DFT results

[transition-state theory on PBEsol with r2SCAN+rVV10's prefactor] one Cu adatom on Si(111):H (one H on each surface Si) (remark: the same calculation in r2SCAN+rVV10 missed its lab check on barriers; the adatom is metastable, as it's lower once it enters or rearranges the surface): single-path hopping rate in the most favorable direction at 25 °C = 1.5e+10 s⁻¹, single-path hopping rate in the most favorable direction at 100 °C = 4.3e+10 s⁻¹
[r2SCAN-D4//ωB97X-D3(BJ)] gas-phase electron-impact dissociative ionization CHF2CHF2 + e⁻ → F⁺ + CHF2CHF + 2e⁻, parent molecule: 1,1,2,2-tetrafluoroethane: thermodynamic threshold energy at 0 K = 22.44 eV
[r2SCAN-D4/SMD//B3LYP-D4] Si–O bond cleavage in the silicon cluster model SiH(SiH3)2-OH by H3PO4 in aqueous solution, microsolvated by 3 additional H2O, c(etchant) = 1 mol/L, direct path without an adduct (remark: this method missed its lab check; the change with temperature is unreliable): lg(k/s⁻¹) per bond from Eyring theory at 80 °C and c(etchant) = 1 mol/L = 2.8, lg(k/s⁻¹) per bond from Eyring theory at 160 °C and c(etchant) = 1 mol/L = 2.8
[r2SCAN+rVV10] polar orthorhombic (Pca21) HfO2 with W on 6.25% of the cation sites and compensating vacancies on 3.12% of the cation sites, stress-free, one quasi-random Hf29W2O64 cell, uniform polarization reversal with oxygen crossing the cation planes, through Pbcm: average anion displacement during polarization switching, measured against the cations = 0.682 Å, effective charge per anion over the polarisation reversal path = -2.06 e
[r²SCAN] In vacancy with added H near the amorphous Al2O3/amorphous In3GaZn2O8 interface, 2.3 Å from interface 1 on the amorphous In3GaZn2O8 side (remark: one site in one model; not checked against measurements): passivation energy with respect to molecular H2 for EF at midgap of amorphous In3GaZn2O8 (exothermic < 0) = -2.49 eV
[rev-vdW-DF2] surface reaction CH2CHCHCH2(ads) + O(ads) → CH2CHCCH2(ads) + OH(ads) on Rh(211): C–H distance in the transition state, breaking bond = 1.39 Å, H–O distance in the transition state, forming bond = 1.21 Å, transition-state imaginary-mode wavenumber with immobile slab atoms, sign dropped = 1347 cm⁻¹, net charge on the adsorbate at the saddle point (Bader partitioning) = -0.86 e, ΔZPE‡ (forward) = -0.18 eV
[LC-ωPBE-D3(BJ)/SMD//B3LYP-D4] neutral Si–N bond hydrolysis in Si(CH3)(NH2)2–NHSiH3 (SiCN cluster model) in water, 3 additional explicit water molecules, pure water, associative mechanism (remark: this method missed its lab check; the change with temperature is unreliable; ωB97M-V's Si-N barriers are far below those from measured etch rates): log₁₀(k_TST/s⁻¹) per bond (pure H₂O, 80 °C) = 0.7, log₁₀(k_TST/s⁻¹) per bond (pure H₂O, 160 °C) = 1.4
[HSE] HfZrO4 (space group Pc), N on O's site next to a vacancy of O, an ordered alloy, in its lowest form at each charge (remark: not checked against measurements): formation energy relative to the unstrained crystal at -1.5% hydrostatic volume strain, charge -1, Fermi energy at the valence band edge = 10 meV, formation energy relative to the unstrained crystal at +1.5% hydrostatic volume strain, charge -1, Fermi energy at the valence band edge = -10 meV, strain-induced shift in formation energy under -2% in-plane biaxial strain on (001), q = -1, EF = E_VBM = 36 meV, strain-induced shift in formation energy under +2% in-plane biaxial strain on (001), q = -1, EF = E_VBM = -62 meV, formation energy relative to the unstrained crystal at -1% strain under [100] uniaxial stress, charge -1, Fermi energy at the valence band edge = -25 meV, formation energy relative to the unstrained crystal at +1% strain under [100] uniaxial stress, charge -1, Fermi energy at the valence band edge = 20 meV